With r2SCAN+U, we obtain for Au2Mn2O5 (C2/m) a calculated minimum direct band gap of 0.67 eV.

Calculations on TlPb2O2I (P21/m) with hybrid DFT (HSE06) yield a calculated minimum direct band gap of 3.17 eV.